Relaxed structures from a DFT study of these cases:
- MoCl5 adsorbed on a full inhibitor layer of ethanol (bound by EtOH → C2H5O* + H*; 5.1 per nm²) on bare C54-TiSi2(001)
- the reaction MoCl5 → MoCl4* + Cl* at a full inhibitor layer of ethanol (bound by EtOH → C2H5O* + H*; 5.1 per nm²) on bare C54-TiSi2(001)
- the reaction [C2H5O]* + MoCl5 → Cl* + [C2H5O]MoCl4 at a full inhibitor layer of ethanol (bound by EtOH → C2H5O* + H*; 5.1 per nm²) on bare C54-TiSi2(001)
- MoCl5 adsorbed on a full inhibitor layer of ethanol (bound by EtOH → C2H5O* + H*; 5.1 per nm²), less one molecule per cell, on bare C54-TiSi2(001)
- the reaction [C2H5O]* + MoCl5 → Cl* + [C2H5O]MoCl4* at a full inhibitor layer of ethanol (bound by EtOH → C2H5O* + H*; 5.1 per nm²), less one molecule per cell, on bare C54-TiSi2(001)
- the reaction MoCl5 → MoCl4* + Cl* at a full inhibitor layer of ethanol (bound by EtOH → C2H5O* + H*; 5.1 per nm²), less one molecule per cell, on bare C54-TiSi2(001)

They can include metastable forms and reference structures, such as a clean host or a free molecule. Learned potentials proposed many of the starting structures, and made any amorphous part.

A slab (C16H48O8Si64Ti32), relaxed in r2SCAN+rVV10 with the first 48 atoms held:
168
Lattice="12.5473 0 0 -1.763 12.492 0 0 0 25" pbc="T T F"
Si 4.962 0.254 6
Ti 2.242 0.781 6
Si 12.07 1.307 6
Si 9.447 1.816 6
Ti 6.727 2.342 6
Si 4.008 2.869 6
Si 1.384 3.377 6
Ti 11.212 3.904 6
Si 8.493 4.43 6
Si 5.869 4.939 6
Ti 3.15 5.465 6
Si 0.43 5.992 6
Si 10.354 6.5 6
Ti 7.634 7.027 6
Si 4.915 7.553 6
Si 2.292 8.062 6
Ti -0.428 8.588 6
Si 9.4 9.115 6
Si 6.776 9.623 6
Ti 4.057 10.15 6
Si 1.338 10.676 6
Si -1.286 11.184 6
Ti 8.542 11.711 6
Si 5.822 12.238 6
Ti 0 0 8.127
Si 9.828 0.527 8.127
Si 7.204 1.035 8.127
Ti 4.485 1.562 8.127
Si 1.765 2.088 8.127
Si 11.689 2.596 8.127
Ti 8.97 3.123 8.127
Si 6.25 3.65 8.127
Si 3.627 4.158 8.127
Ti 0.907 4.684 8.127
Si 10.735 5.211 8.127
Si 8.112 5.719 8.127
Ti 5.392 6.246 8.127
Si 2.673 6.773 8.127
Si 0.049 7.281 8.127
Ti 9.877 7.808 8.127
Si 7.158 8.334 8.127
Si 4.534 8.842 8.127
Ti 1.815 9.369 8.127
Si -0.905 9.896 8.127
Si 9.019 10.404 8.127
Ti 6.299 10.931 8.127
Si 3.58 11.457 8.127
Si 0.956 11.965 8.127
Si -0.01 3.645 10.235
Ti 0.029 10.93 10.22
Ti 6.292 0.01 10.334
Si 3.591 0.497 10.294
Si 0.945 1.018 10.282
Ti 10.802 1.542 10.266
Si 8.1 2.068 10.289
Si 5.416 2.583 10.284
Ti 2.714 3.134 10.294
Si 9.855 4.199 10.266
Ti 7.172 4.672 10.279
Si 4.484 5.222 10.268
Si 1.813 5.712 10.267
Ti 11.659 6.246 10.329
Si 8.95 6.739 10.275
Si 6.248 7.275 10.313
Ti 3.558 7.838 10.265
Si 0.858 8.37 10.268
Si 10.78 8.85 10.275
Ti 8.092 9.354 10.333
Si 5.401 9.864 10.273
Si 2.728 10.413 10.256
Si 9.874 11.411 10.253
Si 7.228 11.979 10.261
Si 3.825 6.432 12.235
Si 11.159 0.178 12.341
Si 2.969 1.712 12.32
Si 10.411 2.964 12.257
Si 7.522 3.307 12.34
Si -0.282 4.805 12.343
Si 0.475 9.636 12.283
Si 7.542 10.807 12.336
Si 4.947 11.008 12.319
Ti 0.44 2.32 12.394
Ti 4.834 3.881 12.432
Si 6.889 6.024 12.382
Si 11.307 7.65 12.424
Si 8.678 7.919 12.365
Si 3.042 9.115 12.438
Si -0.299 12.151 12.352
Si 6.009 1.381 12.483
Si 2.227 4.414 12.494
Ti 1.284 7.009 12.454
Ti 8.612 0.781 12.616
Ti 9.497 5.477 12.606
Ti 5.842 8.573 12.592
Ti 10.327 10.12 12.614
Ti 2.296 11.608 12.591
H 4.088 2.31 13.314
H 4.735 7.006 13.339
H 9.746 2.321 13.483
H 8.128 3.814 13.631
O 11.928 1.057 13.7
H 3.304 4.061 13.663
O 6.062 5.163 13.698
H -0.242 7.101 13.671
H -0.723 11.675 13.725
H 5.767 1.003 13.912
O 2.55 8.134 13.855
O 8.365 0.756 14.438
O 9.772 5.506 14.407
O 5.909 8.796 14.423
O 10.059 10.064 14.417
O 2.226 11.815 14.387
C 11.633 0.926 15.098
C 6.101 5.552 15.086
C 2.24 8.666 15.147
H 1.371 9.333 15.059
H 5.735 6.58 15.169
H 6.983 10.343 15.235
H 10.76 1.551 15.306
H 9.602 12.374 15.282
H -0.451 4.6 15.376
H 7.155 5.536 15.386
C 6.066 9.764 15.42
H 5.236 10.486 15.354
H 9.302 8.521 15.516
H 3.096 9.265 15.469
H 3.347 0.851 15.562
C 8.136 1.502 15.59
H 7.084 1.827 15.597
H 8.743 2.424 15.569
H 4.219 4.662 15.64
C 10.341 5.816 15.639
H 10.888 6.766 15.558
C 1.887 12.288 15.647
H 1.123 0.693 15.73
H 0.571 2.377 15.673
H 1.136 6.917 15.748
C 9.767 9.509 15.659
H 5.605 3.568 15.771
C 0.277 1.351 15.917
C 5.274 4.6 15.913
H -0.777 8.792 15.983
H 1.017 11.726 16.022
C 11.286 4.722 16.1
C 1.974 7.525 16.1
H 5.672 0.22 16.233
H 10.758 3.77 16.19
H 2.855 6.884 16.186
H 9.026 10.139 16.173
H 9.539 5.962 16.378
C 11.024 9.398 16.502
C 3.046 12.17 16.62
H -1.096 10.388 16.676
C 8.438 0.696 16.842
C 6.104 9.122 16.793
H 3.333 11.127 16.766
H 9.487 0.395 16.868
H 6.934 8.414 16.86
H 6.064 12.285 16.87
H 0.031 1.316 16.981
H 5.373 4.851 16.971
H 5.175 8.579 16.989
H 11.722 4.974 17.07
H 1.724 7.912 17.091
H 10.806 8.936 17.468
H 4.536 0.1 17.59
H 6.232 9.878 17.571
H 8.224 1.286 17.737

A slab (C16H48O8Si64Ti32), relaxed in r2SCAN+rVV10 with the first 48 atoms held:
168
Lattice="12.5473 0 0 -1.763 12.492 0 0 0 25" pbc="T T F"
Si 4.962 0.254 6
Ti 2.242 0.781 6
Si 12.07 1.307 6
Si 9.447 1.816 6
Ti 6.727 2.342 6
Si 4.008 2.869 6
Si 1.384 3.377 6
Ti 11.212 3.904 6
Si 8.493 4.43 6
Si 5.869 4.939 6
Ti 3.15 5.465 6
Si 0.43 5.992 6
Si 10.354 6.5 6
Ti 7.634 7.027 6
Si 4.915 7.553 6
Si 2.292 8.062 6
Ti -0.428 8.588 6
Si 9.4 9.115 6
Si 6.776 9.623 6
Ti 4.057 10.15 6
Si 1.338 10.676 6
Si -1.286 11.184 6
Ti 8.542 11.711 6
Si 5.822 12.238 6
Ti 0 0 8.127
Si 9.828 0.527 8.127
Si 7.204 1.035 8.127
Ti 4.485 1.562 8.127
Si 1.765 2.088 8.127
Si 11.689 2.596 8.127
Ti 8.97 3.123 8.127
Si 6.25 3.65 8.127
Si 3.627 4.158 8.127
Ti 0.907 4.684 8.127
Si 10.735 5.211 8.127
Si 8.112 5.719 8.127
Ti 5.392 6.246 8.127
Si 2.673 6.773 8.127
Si 0.049 7.281 8.127
Ti 9.877 7.808 8.127
Si 7.158 8.334 8.127
Si 4.534 8.842 8.127
Ti 1.815 9.369 8.127
Si -0.905 9.896 8.127
Si 9.019 10.404 8.127
Ti 6.299 10.931 8.127
Si 3.58 11.457 8.127
Si 0.956 11.965 8.127
Si 7.223 11.982 10.24
Si 3.6 0.518 10.322
Si 0.937 1.044 10.269
Ti 10.773 1.56 10.251
Si 8.07 2.057 10.267
Si 5.38 2.606 10.287
Ti 2.676 3.144 10.312
Si -0.051 3.664 10.251
Si 9.862 4.197 10.269
Ti 7.158 4.677 10.266
Si 4.44 5.204 10.283
Si 1.838 5.717 10.283
Ti 11.647 6.269 10.345
Si 8.945 6.742 10.258
Si 6.317 7.281 10.268
Ti 3.616 7.77 10.335
Si 0.908 8.316 10.252
Si 10.8 8.857 10.284
Ti 8.103 9.36 10.277
Si 5.415 9.859 10.258
Si 2.726 10.405 10.278
Ti 0.03 10.964 10.339
Si 9.861 11.441 10.259
Ti 4.538 12.49 10.27
Si 11.307 0.17 12.291
Si 10.382 2.929 12.312
Si 7.535 3.345 12.331
Si -0.309 4.857 12.323
Si 6.641 6.081 12.313
Si 8.641 7.925 12.305
Si 3.07 9.182 12.316
Si 0.412 9.462 12.295
Si 7.567 10.806 12.285
Si 4.986 11.052 12.286
Si 5.984 1.342 12.353
Si 2.958 1.722 12.357
Si 2.272 4.492 12.509
Si 4.067 6.408 12.541
Ti 8.619 0.791 12.61
Ti 0.395 2.326 12.585
Ti 4.942 3.89 12.617
Ti 9.322 5.406 12.624
Ti 1.355 7.026 12.605
Si 11.178 7.616 12.566
Ti 5.916 8.636 12.587
Ti 10.246 10.121 12.584
Ti 2.369 11.654 12.641
Si -0.447 12.292 12.569
H 9.747 2.212 13.534
H 3.754 2.279 13.535
H 5.348 0.734 13.603
H 8.121 3.971 13.603
H 2.266 4.009 13.939
H 4.022 6.832 13.987
H 11.294 7.329 14.031
H -0.397 11.895 14.02
O 8.169 0.757 14.378
O 0.203 2.217 14.368
O 5.158 4.043 14.404
O 9.439 5.62 14.431
O 1.312 6.994 14.398
O 5.906 8.786 14.386
O 10.025 10.119 14.367
O 2.195 11.406 14.445
H 7.235 2.384 15.19
H 2.155 9.506 15.201
H 8.009 6.78 15.317
H 4.779 10.221 15.303
H 0.622 10.382 15.261
H 12.01 0.642 15.424
H -0.545 5.275 15.388
H 5.723 5.707 15.432
C 1.71 10.493 15.397
C 7.787 1.489 15.512
C -0.078 1.627 15.6
C 5.318 4.703 15.623
C 8.692 5.953 15.568
C 5.534 9.461 15.555
C 9.418 10.119 15.622
H 1.095 4.699 15.714
C 0.895 6.846 15.721
H 8.826 9.198 15.731
H 8.716 10.966 15.669
H 8.069 5.091 15.843
H 3.283 5.359 15.763
H 6.023 0.32 15.891
H 1.93 0.909 15.863
H 0.122 7.603 15.926
H 6.41 9.994 15.948
H 8.694 1.83 16.032
C 0.354 5.453 15.982
H 11.731 2.249 16.125
H 6.055 4.153 16.226
H 4.124 7.96 16.183
C 6.914 0.653 16.427
C 1.19 1.489 16.42
C 3.999 4.798 16.363
H 1.747 7.062 16.381
H 10.255 7.153 16.433
H 3.593 3.802 16.548
H 1.612 2.472 16.634
C 4.991 8.49 16.585
H -1.504 11.138 16.607
C 9.585 6.345 16.728
H 11.141 9.375 16.683
C 10.457 10.225 16.722
C 2.018 10.94 16.811
H 5.692 12.266 16.783
H 5.749 7.751 16.853
H 0.102 5.341 17.039
H 3.095 11.009 16.971
H 1.577 11.916 17.018
H 10.189 5.499 17.057
H 6.6 1.243 17.292
H 4.136 5.307 17.321
H 0.984 0.986 17.368
H 4.688 9.021 17.49
H 1.61 10.218 17.524
H 8.976 6.686 17.57
H 9.975 10.238 17.703

A slab (C16Cl5H48MoO8Si64Ti32, net moment 1.5 μB), relaxed in r2SCAN+rVV10 with the first 48 atoms held:
174
Lattice="12.5473 0 0 -1.763 12.492 0 0 0 30" pbc="T T F"
Si 4.962 0.254 6
Ti 2.242 0.781 6
Si 12.07 1.307 6
Si 9.447 1.816 6
Ti 6.727 2.342 6
Si 4.008 2.869 6
Si 1.384 3.377 6
Ti 11.212 3.904 6
Si 8.493 4.43 6
Si 5.869 4.939 6
Ti 3.15 5.465 6
Si 0.43 5.992 6
Si 10.354 6.5 6
Ti 7.634 7.027 6
Si 4.915 7.553 6
Si 2.292 8.062 6
Ti -0.428 8.588 6
Si 9.4 9.115 6
Si 6.776 9.623 6
Ti 4.057 10.15 6
Si 1.338 10.676 6
Si -1.286 11.184 6
Ti 8.542 11.711 6
Si 5.822 12.238 6
Ti 0 0 8.127
Si 9.828 0.527 8.127
Si 7.204 1.035 8.127
Ti 4.485 1.562 8.127
Si 1.765 2.088 8.127
Si 11.689 2.596 8.127
Ti 8.97 3.123 8.127
Si 6.25 3.65 8.127
Si 3.627 4.158 8.127
Ti 0.907 4.684 8.127
Si 10.735 5.211 8.127
Si 8.112 5.719 8.127
Ti 5.392 6.246 8.127
Si 2.673 6.773 8.127
Si 0.049 7.281 8.127
Ti 9.877 7.808 8.127
Si 7.158 8.334 8.127
Si 4.534 8.842 8.127
Ti 1.815 9.369 8.127
Si -0.905 9.896 8.127
Si 9.019 10.404 8.127
Ti 6.299 10.931 8.127
Si 3.58 11.457 8.127
Si 0.956 11.965 8.127
Si 9.904 4.193 10.238
Si 0.917 8.309 10.241
Si 7.221 11.987 10.238
Si 3.606 0.524 10.32
Si 0.936 1.054 10.272
Ti 10.761 1.569 10.262
Si 8.042 2.073 10.286
Si 5.379 2.597 10.291
Ti 2.676 3.149 10.306
Si -0.047 3.655 10.262
Ti 7.164 4.663 10.315
Si 4.444 5.207 10.289
Si 1.839 5.714 10.282
Ti 11.648 6.273 10.331
Si 8.939 6.746 10.256
Si 6.313 7.279 10.266
Ti 3.618 7.772 10.328
Si 10.801 8.864 10.286
Ti 8.103 9.363 10.268
Si 5.412 9.861 10.26
Si 2.73 10.406 10.275
Ti 0.028 10.967 10.345
Si 9.859 11.439 10.252
Ti 4.539 12.488 10.258
Si 11.303 0.166 12.283
Si 2.951 1.722 12.35
Si 10.289 2.927 12.315
Si -0.339 4.868 12.311
Si 6.643 6.104 12.322
Si 8.622 7.932 12.303
Si 3.064 9.175 12.304
Si 0.382 9.434 12.276
Si 7.566 10.8 12.271
Si 4.995 11.074 12.288
Si 6.001 1.344 12.362
Si 7.559 3.338 12.476
Si 2.248 4.491 12.5
Si 4.06 6.428 12.537
Ti 8.63 0.769 12.558
Ti 0.369 2.341 12.628
Ti 4.904 3.894 12.623
Ti 9.411 5.446 12.588
Ti 1.354 7.029 12.602
Si 11.155 7.592 12.559
Ti 5.904 8.646 12.6
Ti 10.242 10.119 12.598
Ti 2.374 11.657 12.644
Si -0.467 12.291 12.584
H 3.833 2.34 13.449
H 5.261 0.65 13.535
H 9.73 2.123 13.541
H 7.695 3.625 13.942
H 2.178 3.947 13.913
H 4.014 6.885 13.969
H 11.283 7.28 14.022
H -0.424 11.878 14.027
O 0.031 2.306 14.375
O 5.048 4.188 14.391
O 9.354 5.464 14.368
O 1.32 7.009 14.383
O 5.882 8.861 14.371
O 9.998 10.037 14.364
O 2.113 11.264 14.394
Cl 8.14 0.508 14.773
H 0.736 9.866 14.971
H 5.807 5.904 15.187
H 2.429 9.418 15.195
C 1.718 10.251 15.295
H 4.792 10.296 15.338
H 11.559 0.052 15.388
H -0.261 5.156 15.444
H 10.879 2.461 15.495
C 5.379 4.949 15.527
H 8.862 8.742 15.454
C 11.926 2.157 15.619
C 8.759 5.561 15.639
H 8.058 6.407 15.616
C 5.563 9.548 15.568
C 9.362 9.713 15.578
H 3.698 0.708 15.674
H 5.879 1.946 15.739
H 3.423 2.451 15.715
C 0.956 6.897 15.729
H 8.181 4.645 15.804
H 3.419 5.753 15.848
H 8.586 10.466 15.764
H 1.411 4.797 15.893
H 0.111 7.575 15.91
H 6.449 10.094 15.901
C 12.013 0.732 16.111
H 6.157 4.411 16.078
C 0.576 5.474 16.069
H 0.509 0.445 16.264
C 3.804 1.602 16.285
H -0.153 2.844 16.331
H 1.793 7.245 16.348
H 4.206 8.044 16.286
C 4.176 5.204 16.407
H 11.124 8.931 16.541
C 5.254 1.85 16.632
H 10.4 6.603 16.577
C 5.089 8.587 16.63
C 9.771 5.728 16.747
C 10.347 9.674 16.725
C 1.645 10.72 16.729
H 3.737 4.275 16.769
H 10.4 4.842 16.828
H 5.869 7.862 16.871
H 10.822 10.645 16.863
H 0.865 11.471 16.859
H 11.471 0.635 17.054
H 0.276 5.402 17.116
H 2.594 11.142 17.063
H 3.203 1.489 17.19
H 5.378 2.748 17.239
H 4.473 5.798 17.273
O 5.758 0.741 17.391
H 1.406 9.87 17.372
H 4.838 9.139 17.538
H 9.827 9.413 17.649
Cl 8.161 2.515 17.721
H 9.246 5.851 17.696
Cl 7.277 11.851 18.045
Mo 7.138 0.529 18.575
Cl 4.411 11.054 19.417
Cl 6.95 1.526 20.592

A slab (C14ClH43O7Si64Ti32), relaxed in r2SCAN+rVV10 with the first 48 atoms held:
161
Lattice="12.5473 0 0 -1.763 12.492 0 0 0 30" pbc="T T F"
Si 4.962 0.254 6
Ti 2.242 0.781 6
Si 12.07 1.307 6
Si 9.447 1.816 6
Ti 6.727 2.342 6
Si 4.008 2.869 6
Si 1.384 3.377 6
Ti 11.212 3.904 6
Si 8.493 4.43 6
Si 5.869 4.939 6
Ti 3.15 5.465 6
Si 0.43 5.992 6
Si 10.354 6.5 6
Ti 7.634 7.027 6
Si 4.915 7.553 6
Si 2.292 8.062 6
Ti -0.428 8.588 6
Si 9.4 9.115 6
Si 6.776 9.623 6
Ti 4.057 10.15 6
Si 1.338 10.676 6
Si -1.286 11.184 6
Ti 8.542 11.711 6
Si 5.822 12.238 6
Ti 0 0 8.127
Si 9.828 0.527 8.127
Si 7.204 1.035 8.127
Ti 4.485 1.562 8.127
Si 1.765 2.088 8.127
Si 11.689 2.596 8.127
Ti 8.97 3.123 8.127
Si 6.25 3.65 8.127
Si 3.627 4.158 8.127
Ti 0.907 4.684 8.127
Si 10.735 5.211 8.127
Si 8.112 5.719 8.127
Ti 5.392 6.246 8.127
Si 2.673 6.773 8.127
Si 0.049 7.281 8.127
Ti 9.877 7.808 8.127
Si 7.158 8.334 8.127
Si 4.534 8.842 8.127
Ti 1.815 9.369 8.127
Si -0.905 9.896 8.127
Si 9.019 10.404 8.127
Ti 6.299 10.931 8.127
Si 3.58 11.457 8.127
Si 0.956 11.965 8.127
Si 9.903 4.195 10.239
Si 0.914 8.313 10.249
Si 9.86 11.439 10.25
Si 7.22 11.989 10.243
Si 3.603 0.525 10.317
Si 0.935 1.049 10.268
Ti 10.761 1.569 10.263
Si 8.048 2.068 10.288
Si 5.384 2.593 10.29
Ti 2.679 3.148 10.307
Si -0.045 3.658 10.263
Ti 7.168 4.662 10.312
Si 4.443 5.208 10.283
Si 1.84 5.713 10.284
Ti 11.649 6.271 10.334
Si 8.941 6.748 10.257
Si 6.316 7.277 10.266
Ti 3.62 7.77 10.345
Si 10.801 8.861 10.285
Ti 8.103 9.364 10.267
Si 5.412 9.862 10.264
Si 2.731 10.399 10.274
Ti 0.028 10.964 10.341
Ti 4.539 12.486 10.253
Si 11.308 0.164 12.281
Si 6.013 1.338 12.348
Si 2.938 1.723 12.346
Si 10.29 2.929 12.317
Si -0.328 4.866 12.315
Si 6.63 6.099 12.32
Si 8.621 7.938 12.301
Si 3.066 9.188 12.322
Si 0.396 9.448 12.29
Si 7.572 10.801 12.276
Si 5.002 11.081 12.291
Si 7.565 3.332 12.461
Si 2.254 4.49 12.501
Ti 8.632 0.768 12.57
Ti 0.364 2.334 12.61
Ti 4.909 3.87 12.616
Ti 9.407 5.453 12.58
Si 4.071 6.406 12.567
Ti 1.36 7.032 12.605
Si 11.164 7.601 12.558
Ti 5.91 8.639 12.593
Ti 10.247 10.121 12.587
Ti 2.373 11.672 12.623
Si -0.46 12.293 12.57
H 5.272 0.685 13.527
H 3.766 2.293 13.499
H 9.739 2.127 13.551
H 7.719 3.616 13.922
H 2.212 3.973 13.922
H 3.987 6.792 14.02
H 11.259 7.284 14.023
H -0.42 11.895 14.017
O 0.113 2.299 14.38
O 5.097 4.029 14.387
O 9.299 5.492 14.378
O 1.314 7.018 14.393
O 5.871 8.811 14.385
O 10.016 10.059 14.369
O 2.11 11.412 14.393
Cl 8.134 0.543 14.836
H 10.978 0.412 15.348
H 4.713 10.198 15.334
H 0.59 10.356 15.255
H -0.609 5.44 15.419
H 7.842 6.505 15.38
H 8.793 8.8 15.408
C 8.53 5.658 15.534
H 2.22 9.716 15.515
C 1.633 10.645 15.46
C 5.456 9.425 15.576
C 9.345 9.741 15.556
C 12.173 2.175 15.686
C 5.192 4.305 15.75
H 0.987 4.734 15.699
H 7.915 4.758 15.664
C 0.959 6.883 15.734
H 0.102 0.084 15.835
H 11.305 2.84 15.795
H 8.604 10.528 15.754
H 5.655 5.295 15.87
C 11.793 0.742 15.994
H 3.195 5.057 15.957
C 0.313 5.538 15.995
H 0.273 7.701 15.995
H 6.314 9.937 16.026
H 4.038 7.879 16.062
H 5.858 3.563 16.208
H 3.344 3.32 16.266
H 1.862 7.008 16.349
H 0.403 2.526 16.376
C 3.826 4.289 16.405
C 4.875 8.401 16.531
H 11.056 8.844 16.501
H 10.038 6.754 16.62
C 10.315 9.616 16.713
H 1.111 12.325 16.699
C 9.391 5.887 16.759
H 5.629 7.659 16.805
C 1.719 11.42 16.759
H 10.838 10.558 16.883
H 11.461 0.655 17.032
H 10.018 5.017 16.958
H 2.751 11.713 16.961
H 0.075 5.428 17.056
H 4.521 8.89 17.441
H 3.918 4.488 17.476
H 8.757 6.063 17.631
H 9.782 9.344 17.627
H 1.357 10.81 17.59

A slab (C14Cl5H42MoO7Si64Ti32, net moment 2 μB), relaxed in r2SCAN+rVV10 with the first 48 atoms held:
165
Lattice="12.5473 0 0 -1.763 12.492 0 0 0 25" pbc="T T F"
Si 4.962 0.254 6
Ti 2.242 0.781 6
Si 12.07 1.307 6
Si 9.447 1.816 6
Ti 6.727 2.342 6
Si 4.008 2.869 6
Si 1.384 3.377 6
Ti 11.212 3.904 6
Si 8.493 4.43 6
Si 5.869 4.939 6
Ti 3.15 5.465 6
Si 0.43 5.992 6
Si 10.354 6.5 6
Ti 7.634 7.027 6
Si 4.915 7.553 6
Si 2.292 8.062 6
Ti -0.428 8.588 6
Si 9.4 9.115 6
Si 6.776 9.623 6
Ti 4.057 10.15 6
Si 1.338 10.676 6
Si -1.286 11.184 6
Ti 8.542 11.711 6
Si 5.822 12.238 6
Ti 0 0 8.127
Si 9.828 0.527 8.127
Si 7.204 1.035 8.127
Ti 4.485 1.562 8.127
Si 1.765 2.088 8.127
Si 11.689 2.596 8.127
Ti 8.97 3.123 8.127
Si 6.25 3.65 8.127
Si 3.627 4.158 8.127
Ti 0.907 4.684 8.127
Si 10.735 5.211 8.127
Si 8.112 5.719 8.127
Ti 5.392 6.246 8.127
Si 2.673 6.773 8.127
Si 0.049 7.281 8.127
Ti 9.877 7.808 8.127
Si 7.158 8.334 8.127
Si 4.534 8.842 8.127
Ti 1.815 9.369 8.127
Si -0.905 9.896 8.127
Si 9.019 10.404 8.127
Ti 6.299 10.931 8.127
Si 3.58 11.457 8.127
Si 0.956 11.965 8.127
Si 0.9 8.315 10.248
Ti 8.096 9.359 10.248
Ti 4.524 12.489 10.236
Si 3.589 0.516 10.314
Si 0.923 1.057 10.304
Ti 10.765 1.565 10.295
Si 8.029 2.054 10.284
Si 5.392 2.601 10.32
Ti 2.682 3.126 10.273
Si -0.042 3.671 10.285
Si 9.922 4.173 10.256
Si 4.481 5.172 10.269
Si 1.826 5.713 10.265
Ti 11.643 6.291 10.285
Si 8.936 6.752 10.27
Si 6.284 7.29 10.255
Ti 3.599 7.8 10.293
Si 10.797 8.874 10.288
Si 5.399 9.885 10.284
Si 2.731 10.426 10.26
Ti 0.026 10.956 10.341
Si 9.852 11.434 10.258
Si 7.233 11.971 10.255
Ti 7.198 4.636 10.374
Si 11.343 0.159 12.303
Si 6.036 1.341 12.343
Si -0.433 4.942 12.291
Si 6.734 6.165 12.313
Si 4.145 6.372 12.324
Si 8.641 8.001 12.31
Si 3.079 9.232 12.316
Si 0.432 9.443 12.302
Si 7.603 10.747 12.299
Si 5.029 11.138 12.32
Si 2.946 1.745 12.353
Si 10.281 2.944 12.401
Si 2.186 4.424 12.404
Si 11.209 7.588 12.537
Ti 8.615 0.729 12.613
Ti 0.356 2.355 12.609
Si 7.752 3.247 12.581
Ti 4.869 3.9 12.648
Ti 9.404 5.478 12.597
Ti 1.443 7.015 12.599
Ti 5.834 8.6 12.596
Ti 10.265 10.116 12.636
Si -0.432 12.285 12.554
Ti 2.39 11.709 12.654
H 5.223 0.677 13.478
H 3.765 2.381 13.497
H 11.188 2.542 13.624
H 1.687 3.558 13.614
H 7.619 3.53 14.042
H 11.32 7.216 13.989
H -0.353 11.873 13.984
O 8.842 0.901 14.382
O 5.17 4.083 14.4
O 9.183 5.708 14.373
O 1.588 7.038 14.368
O 5.847 8.768 14.389
O 10.293 10.197 14.42
O 2.094 11.58 14.419
Cl 0.595 1.777 15.109
H 7.768 6.888 15.24
H 9.426 7.499 15.319
H 6.314 10.553 15.256
H 9.478 2.581 15.358
H 5.451 6.551 15.403
C 8.813 6.589 15.41
Cl -0.585 4.787 15.493
C 5.975 9.55 15.549
H 4.6 1.433 15.59
C 9.298 1.515 15.564
H 6.771 4.412 15.595
H 0.687 9.185 15.6
H 3.874 9.989 15.641
C 5.675 4.418 15.662
C 1.739 7.32 15.733
C 10.472 10.694 15.724
H 10.799 11.737 15.65
H 10.262 1.068 15.83
C 1.904 11.988 15.751
H 0.892 12.403 15.84
H 2.732 7.755 15.875
H 5.71 0.115 16.014
H 8.391 11.136 16.028
C 5.171 5.772 16.115
H -0.322 7.814 16.108
C 4.706 0.513 16.17
H 4.085 5.757 16.208
C 0.663 8.274 16.203
H 6.754 9.104 16.178
H -1.273 10.122 16.202
H 1.696 6.381 16.296
C 4.667 9.636 16.305
H 7.349 1.831 16.42
H 5.382 3.637 16.374
H 1.959 11.097 16.389
C 9.198 10.6 16.533
C 8.296 1.358 16.686
H 4.389 8.661 16.707
H 8.899 9.56 16.668
H 8.476 5.008 16.844
C 8.97 5.98 16.789
H 8.11 0.302 16.895
Mo 0.437 3.445 16.992
Cl 2.696 3.402 17.052
H 10.017 5.849 17.057
H 5.597 6.017 17.091
H 4.761 10.335 17.14
H 4.584 0.763 17.226
H 0.825 8.535 17.251
H 8.507 6.638 17.529
H 9.352 11.051 17.516
H 8.68 1.826 17.594
Cl 11.836 1.856 18.128
Cl 0.255 5.032 18.672
